Computed values

1. MnFe3Co(010) slab in Imm2, #44, 5.2 Å thick: DFT (r2SCAN) (remark: doubtful: it includes the strain energy of another functional's geometry) E_surf 1.4 J/m^2
2. CsGeBiBr6 in P312, (11-20) surface, 14.5 Å film: HSE12s (remark: doubtful: it includes the strain energy of another functional's geometry) E_surf 0.1 J/m^2